First-principles data

PW91 gives ε-FeSi-type NiSi (001) (11.3 Å slab) a workfunction of 4.62 eV. Experimentally, NiSi (Pnma) has a work function of 4.84 eV (approximate value).
rev-vdW-DF2 predicts that a sheet of TaMoAs2I2 (Cm) (1 layer) (remark: doubtful) has a workfunction of 3.10 eV.
vdW-DF2 predicts that a 2D form of TiSSe (P63mc, #186) (1L) (remark: doubtful) has a workfunction of 5.59 eV.
DFT (LDA) gives MnP-type PdSi (001) (Pnma, #62) (9.1 Å slab) a workfunction of 4.91 eV.